DFT results

Task: estimate the r2SCAN+rVV10 result for polar orthorhombic (space group No. 29) Hf0.5Zr0.5O2 co-substituted with Gd (6.25% of cation sites) and Ge (3.12% of cation sites) plus compensating O-site vacancies (1.56% of O sites) (unstressed, a single quasi-random Zr15Hf14Gd2GeO63 supercell, uniform P reversal in which polar and spacer layers trade places) (remark: 4f levels left out).
Answer: average volume per cation in the transition-state structure 34.04 Å^3 and calculated band-gap energy (at the transition state) 4.1 eV

Q: What does r2SCAN+rVV10 give for the tetragonal (P42/nmc) phase of HfO2 doped with La on 6.25% of cation sites, with 1.56% of the O sites vacant for charge compensation (coherent with the (111) plane of the polar phase at +2% biaxial strain, in its own most stable orientation, one SQS supercell (Hf30La2O63)) (remark: the tetragonal cell is distorted, and is tetragonal only on average)?
A: The cell volume normalized per cation site is 34.30 Å^3 and the average in-plane stress (positive = tensile, negative = compressive) is 3.1 GPa.

Q: What does r2SCAN+rVV10 give for Ti-doped Pbcn Hf0.5Zr0.5O2 (12.5 cat.% Ti) (zero pressure, one Hf14Zr14Ti4O64 SQS)?
A: The cell volume normalized per cation site is 35.68 Å^3.

Task: estimate the r2SCAN+rVV10 result for polar orthorhombic (Pca21) Hf0.5Zr0.5O2 with Zn on 3.12% of the cation sites and compensating vacancies on 1.56% of the O sites (stress-free, one quasi-random Zr16Hf15ZnO63 cell).
Answer: cell volume normalized per cation site 33.52 Å^3 and mean polar displacement of the anions from their fluorite sites 0.271 Å

Task: estimate the r2SCAN+rVV10 result for the polar o-phase of Hf0.5Zr0.5O2 (space group Pca2_1) doped with Nb at 12.5% of cation sites and charge-balanced by vacancies on 3.12% of cation sites (zero pressure, one Zr14Hf13Nb4O64 SQS).
Answer: cell volume normalized per cation site 33.23 Å^3 and mean polar displacement of the anions from their fluorite sites 0.298 Å

Task: estimate the r2SCAN+rVV10 result for antipolar orthorhombic (Pbca) ZrO2 doped with 37.5 cat.% Ce (zero pressure, one Zr20Ce12O64 SQS) (remark: the antipolar phase is strongly distorted).
Answer: cell volume normalized per cation site 36.52 Å^3

Task: estimate the r2SCAN+rVV10 result for Ca-Si co-doped wurtzite AlN with 8.33% Ca and 8.33% Si on the cation sites (fully relaxed, one Al40Ca4Si4N48 SQS, uniform switching through the layered hexagonal (P6_3/mmc) structure).
Answer: average volume per cation in the transition-state structure 20.34 Å^3, transition-state c/a ratio 1.285 and calculated band-gap energy (at the transition state) 3.4 eV

Q: What does r2SCAN+rVV10 give for zinc blende GaN with Ge on 12.5% of the cation sites and compensating vacancies on 4.17% of the cation sites (stress-free, one quasi-random Ga40Ge6N48 cell)?
A: The cell volume normalized per cation site is 22.48 Å^3.

Q: What does r2SCAN+rVV10 give for Pca2₁ HfO2 with 3.12% Mg on cation sites, compensated by vacancies on 1.56% of O sites ((001) thin film, -2% epitaxial strain, one Hf31MgO63 SQS supercell, lowest unconstrained path found for ferroelectric switching of 32 f.u.)?
A: The average volume per cation in the transition-state structure is 32.30 Å^3 and the calculated band-gap energy (at the transition state) is 4.4 eV.

Q: What does r2SCAN+rVV10 give for rock salt GaN with Gd on 8.33% of the cation sites (stress-free, one quasi-random Ga44Gd4N48 cell)?
A: The cell volume normalized per cation site is 19.85 Å^3.

Task: estimate the r2SCAN+rVV10 result for P42/nmc ZrO2 containing 6.25 cation% Y, 6.25 cation% Sc and compensating vacancies on 3.12% of O sites (zero pressure, one Zr28Y2Sc2O62 SQS).
Answer: cell volume normalized per cation site 33.51 Å^3

Task: estimate the r2SCAN+rVV10 result for Pca2₁ HfO2 with 12.5% Gd on cation sites, compensated by vacancies on 3.12% of O sites ((001) growth plane, +2% biaxial strain, disorder represented by a single quasi-random Hf28Gd4O62 supercell).
Answer: cell volume normalized per cation site 35.03 Å^3, mean polar displacement of the anions from their fluorite sites 0.232 Å and average in-plane stress (positive = tensile, negative = compressive) 7.4 GPa

Q: What does r2SCAN+rVV10 give for Mg-Zr co-doped wurtzite GaN with 8.33% Mg and 8.33% Zr on the cation sites (zero pressure, one Ga40Mg4Zr4N48 SQS)?
A: The cell volume normalized per cation site is 23.49 Å^3, the ratio of lattice constants c/a is 1.606 and the ū (cell-averaged internal parameter) is 0.3808.

Q: What does r2SCAN+rVV10 give for polar orthorhombic (Pca21) HfO2 with Y on 12.5% of the cation sites and compensating vacancies on 3.12% of the O sites, with the dopants filling adjacent cation planes in turn, normal to the polar phase's a axis (stress-free, Hf28Y4O62 cell, uniform polarization reversal with the polar and spacer layers swapping roles)?
A: The average volume per cation in the transition-state structure is 33.90 Å^3 and the calculated band-gap energy (at the transition state) is 4.5 eV.

Q: What does r2SCAN+rVV10 give for polar orthorhombic (Pca21) ZrO2 with Nb on 3.12% of the cation sites and N on 1.56% of the anion sites (stress-free, single Zr31NbO63N special quasirandom structure, collective polarization reversal through the Pbcm intermediate with oxygen crossing the cation planes)?
A: The average volume per cation in the transition-state structure is 33.02 Å^3 and the calculated band-gap energy (at the transition state) is 3.7 eV.

Q: What does r2SCAN+rVV10 give for the polar o-phase of HfO2 (Pca2₁) ((111) film, -3% epitaxial strain)?
A: The cell volume normalized per cation site is 31.93 Å^3, the mean polar displacement of the anions from their fluorite sites is 0.305 Å and the average in-plane stress (positive = tensile, negative = compressive) is -14.4 GPa.

Task: estimate the r2SCAN+rVV10 result for Al0.75Sc0.25N (wurtzite), Gd content 4.17% of cation sites (zero pressure, one Al34Sc12Gd2N48 SQS).
Answer: cell volume normalized per cation site 23.02 Å^3, ratio of lattice constants c/a 1.549 and ū (cell-averaged internal parameter) 0.3917

Q: What does r2SCAN+rVV10 give for monoclinic P21/c HfO2 doped with 6.25% Ti on the cation sites (coherent with the (111) plane of the polar phase at +3% biaxial strain, in its own most stable orientation, one SQS supercell (Hf30Ti2O64))?
A: The cell volume normalized per cation site is 33.29 Å^3 and the average in-plane stress (positive = tensile, negative = compressive) is 0.5 GPa.

Q: What does r2SCAN+rVV10 give for Zn-Ta co-doped wurtzite AlN with 8.33% Zn and 4.17% Ta on the cation sites (fully relaxed, one Al42Zn4Ta2N48 SQS, uniform switching through the layered hexagonal (P6_3/mmc) structure)?
A: The average volume per cation in the transition-state structure is 20.10 Å^3, the transition-state c/a ratio is 1.292 and the calculated band-gap energy (at the transition state) is 2.1 eV.

Q: What does r2SCAN+rVV10 give for the polar Pca2₁ phase of Hf0.5Zr0.5O2 with 9.38 cat.% Ge (zero pressure, one Zr15Hf14Ge3O64 SQS)?
A: The cell volume normalized per cation site is 33.38 Å^3 and the mean polar displacement of the anions from their fluorite sites is 0.213 Å.

Q: What does r2SCAN+rVV10 give for Al:HfO2 in the non-polar Pbcn phase, with Al on 6.25% of cation sites and compensating V_O on 1.56% of O sites (zero pressure, one Hf30Al2O63 SQS)?
A: The cell volume normalized per cation site is 35.77 Å^3.

Task: estimate the r2SCAN+rVV10 result for Pca2₁ ZrO2 with 6.25% Ga on cation sites, compensated by vacancies on 1.56% of O sites (zero pressure, one Zr30Ga2O63 SQS).
Answer: cell volume normalized per cation site 33.73 Å^3 and mean polar displacement of the anions from their fluorite sites 0.237 Å

Task: estimate the r2SCAN+rVV10 result for Pca2₁ Hf0.5Zr0.5O2 with 6.25% La on cation sites, compensated by vacancies on 1.56% of O sites ((001) growth plane, 0% biaxial strain, disorder represented by a single quasi-random Hf15Zr15La2O63 supercell).
Answer: cell volume normalized per cation site 34.17 Å^3, mean polar displacement of the anions from their fluorite sites 0.277 Å and average in-plane stress (positive = tensile, negative = compressive) 0.0 GPa

Task: estimate the r2SCAN+rVV10 result for the tetragonal (P42/nmc) phase of Hf0.5Zr0.5O2 doped with Be on 3.12% of cation sites, with 1.56% of the O sites vacant for charge compensation (zero pressure, one Zr16Hf15BeO63 SQS).
Answer: cell volume normalized per cation site 33.30 Å^3